Computed values

B3LYP-D3(BJ) gives B(C(F)(C(F)(F)F)C(F)(F)F)2Cl, 100 °C an energy of the transition state on the oxide of 0.16 eV and a reaction energy ΔE on oxide of -0.86 eV.
PySCF (B3LYP, small basis) gives (CH3)3SiOCH3 at a process temperature of 350 °C an energy of the transition state on the oxide of 1.15 eV, a reaction energy ΔE on oxide of -0.22 eV, a log10 of the oxide selectivity of 3.25 and a log₁₀ θ (slower surface) of -2.77.
B3LYP-D3(BJ) predicts that the methyl silyl ether Me(tert-Bu)2Si–OMe at 375 °C has an energy of the transition state on the oxide of 1.13 eV and a reaction energy ΔE on oxide of -0.45 eV.
PySCF (B3LYP, small basis) gives BCl3, 120 °C an energy of the transition state on the oxide of 0.41 eV, a reaction energy ΔE on oxide of -0.56 eV, a log10 of the oxide selectivity of -3.48 and a common logarithm of the pressure–time product needed to coat the hole, in Pa·s of 3.54.